## amorphous Ga-Zn mixed oxide with a molar Ga-to-Zn ratio of 2:1, Ga atom (bonded to 4 O at 1.83 to 1.87 Å) (the lower in coupling of 2 such), defect-free, quenched sample 5
LAK on r²SCAN geometries results
remark: such values missed their lab check; a learned potential made the glass
C_Q (e²qQ/h) of ⁷¹Ga: -12.8 MHz

## amorphous phase of In-Ga-Zn-O with 1:2:1 cation stoichiometry, Ga atom (bonded to 4 O; to 5 O without the defect; 2.26 Å from the defect) at an O vacancy (charge +2; the missing O was bonded to 1 In and 3 Ga; nearest metals In at 2.0 Å, Ga at 2.3 Å, Ga at 2.3 Å, Ga at 2.6 Å and Ga at 3.4 Å)
LAK on r²SCAN geometries results
remark: such values missed their lab check; a learned potential made the glass; includes a lasting rearrangement of the glass
C_Q (e²qQ/h) of ⁷¹Ga: 16.4 MHz

## amorphous phase of In-Ga-Zn-O with 1:3:6 cation stoichiometry, Ga atom (bonded to 4 O; 3.54 Å from the defect) at an O vacancy with one H 3.7 Å away (charge -1; as H on metal; the missing O was bonded to 1 Ga and 3 Zn; the metals nearest to the vacant site are Ga at 1.3 Å, Ga at 1.7 Å, Zn at 2.3 Å, Zn at 3.3 Å and Zn at 3.4 Å)
r²SCAN results
remark: such values missed their lab check; a learned potential made the glass; metals trap two of the electrons, and in HSE06 such forms are almost never as stable as charge +1; the sign means little, as η is near 1
C_Q (e²qQ/h) of ⁷¹Ga: -13.7 MHz
electric-field-gradient (EFG) asymmetry η: 0.92

## amorphous In-Ga oxide (In:Ga = 1:1), Ga atom (bonded to 5 O; 3.83 Å from the defect) at an O vacancy (charge 0; the missing O was bonded to 2 In and 2 Ga; nearest metals In at 2.0 Å, Ga at 2.0 Å, Ga at 2.4 Å, In at 2.9 Å and In at 3.4 Å)
HSE06 on r²SCAN geometries results
remark: such values missed their lab check; a learned potential made the glass
C_Q (e²qQ/h) of ⁷¹Ga: 11.2 MHz

## amorphous In-Ga-Zn oxide (In:Ga:Zn = 3:2:1), Ga atom (bonded to 5 O at 1.85 to 2.07 Å), defect-free, quenched sample 7
LAK on r²SCAN geometries results
remark: such values missed their lab check; a learned potential made the glass
C_Q (e²qQ/h) of ⁷¹Ga: -27.1 MHz

## amorphous phase of In-Ga-Zn-O with 2:3:1 cation stoichiometry, Ga atom (bonded to 4 O; 3.15 Å from the defect) at an O vacancy (charge 0; the missing O was bonded to 3 In; nearest metals In at 1.4 Å, In at 2.1 Å, In at 2.2 Å, Ga at 3.1 Å and Zn at 3.3 Å)
r²SCAN results
remark: such values missed their lab check; a learned potential made the glass
C_Q (e²qQ/h) of ⁷¹Ga: -14.7 MHz
electric-field-gradient (EFG) asymmetry η: 0.56

## amorphous Ga-Zn mixed oxide with a molar Ga-to-Zn ratio of 1:1, Ga atom (bonded to 4 O at 1.80 to 1.84 Å), defect-free, quenched sample 8
LAK on r²SCAN geometries results
remark: such values missed their lab check; a learned potential made the glass
C_Q (e²qQ/h) of ⁷¹Ga: -7.7 MHz

## amorphous In-Ga-Zn oxide (In:Ga:Zn = 3:1:1), Ga atom (bonded to 5 O; 3.38 Å from the defect) at an O vacancy with one H 2.9 Å away (charge -1; as H on metal; the missing O was bonded to 2 In, 1 Ga and 1 Zn; the metals nearest to the vacant site are Ga at 1.4 Å, In at 2.0 Å, In at 2.2 Å, Zn at 2.4 Å and Ga at 3.2 Å)
r²SCAN results
remark: such values missed their lab check; a learned potential made the glass; the structure isn't a minimum in HSE06; it may ionize in a larger cell; metals trap two of the electrons, and in HSE06 such forms are almost never as stable as charge +1
C_Q (e²qQ/h) of ⁷¹Ga: -10.1 MHz
electric-field-gradient (EFG) asymmetry η: 0.81

## amorphous phase of In-Ga-Zn-O with 1:3:2 cation stoichiometry, Ga atom (bonded to 4 O at 1.83 to 1.86 Å), defect-free, quenched sample 6
r²SCAN with semicore states results
remark: such values missed their lab check; a learned potential made the glass
C_Q (e²qQ/h) of ⁷¹Ga: 7.4 MHz

## amorphous In-Ga mixed oxide with a molar In-to-Ga ratio of 1:2, Ga atom (bonded to 4 O; 3.90 Å from the defect) at interstitial H (charge +1; as a hydroxyl; nearest metals Ga at 2.5 Å, Ga at 2.6 Å, Ga at 2.8 Å, Ga at 2.9 Å and In at 3.1 Å)
r²SCAN results
remark: such values missed their lab check; a learned potential made the glass; includes a lasting rearrangement of the glass
C_Q (e²qQ/h) of ⁷¹Ga: 18.9 MHz
electric-field-gradient (EFG) asymmetry η: 0.80

## amorphous phase of In-Ga-Zn-O with 1:4:1 cation stoichiometry, Ga atom (bonded to 4 O at 1.80 to 1.90 Å) (the higher in coupling of 2 such), defect-free, quenched sample 8
r²SCAN with semicore states results
remark: such values missed their lab check; a learned potential made the glass
C_Q (e²qQ/h) of ⁷¹Ga: 27.8 MHz

## amorphous In-Ga-Zn oxide (In:Ga:Zn = 10:1:1), Ga atom (bonded to 4 O; to 5 O without the defect; 3.19 Å from the defect) at interstitial H (charge -1; as a hydroxyl; nearest metals In at 2.4 Å, In at 2.5 Å, In at 2.7 Å, In at 2.9 Å and Ga at 3.2 Å)
HSE06 on r²SCAN geometries results
remark: such values missed their lab check; a learned potential made the glass; it may ionize in a larger cell; metals trap two of the electrons, and in HSE06 such forms are almost never as stable as charge +1; includes a lasting rearrangement of the glass
C_Q (e²qQ/h) of ⁷¹Ga: 30.1 MHz